Simulation summary

Crystal & Symmetry & Method & Result \\
\hline
Sc6Zr2C7 & Fm-3m & DFT (r2SCAN) & shear modulus 103 GPa; Young's modulus 253 GPa \\
(0001) NdB$_{3}$N$_{4}$ surface & P-62c, hexagonal & DFT (r2SCAN) & surface energy 0.81 J/m² \\